DFT results

According to r2SCAN+rVV10, tetrakis(dimethylamido)hafnium adsorbed on a full inhibitor layer of tris(dimethylamino)(methyl)silane (bound by SiMe(NMe2)3 → SiC5H15N2* + C2H6N*; 1.3 per nm²) on bare W(110) (1.48 nm² cell) (remark: not checked against measurements; the inhibitors move aside, over an unknown barrier) has a molecular adsorption energy (negative if bound) of -0.93 eV.
At the transition-state theory on ωB97M-V//r2SCAN+rVV10 level, the reaction O-H* + Hf(OtBu)4 → O-Hf(OtBu)3* + tBuOH (Hf(OtBu)4 = tetrakis(tert-butoxo)hafnium) on amorphous InGaZnO4 with 6.9 OH/nm² (2.33 nm² cell, gas at 10 Pa) (remark: r2SCAN+rVV10 missed its lab check on sticking probabilities; includes a rearrangement of the surface; one patch of a glass that a learned potential made; the adsorbed molecule has a nearly broken bond; the slab has a lower form) shows a log10(net TOF / s⁻¹) at 150 °C, without competing reactions of 4.1, a log10(net TOF / s⁻¹) at 250 °C, without competing reactions of 4.0, a log10(net TOF / s⁻¹) at 350 °C, without competing reactions of 4.0 and a log10(net TOF / s⁻¹) at 450 °C, without competing reactions of 4.0.